First-principles data

* AuAgLa2Si2 in C2/m: HISS volume 23.4 Å³/atom
* Ni3CoSc4 in P4/mmm: HSE06 net moment 0.19 μB/atom
* Ni4PdCo in P3m1: r2SCAN net moment 0.84 μB/atom
* BiAlTe3 in P21/m, (010) surface, 12.4 Å film: r2SCAN (remark: doubtful: it includes the strain energy of another functional's geometry) surface energy 0.18 J/m2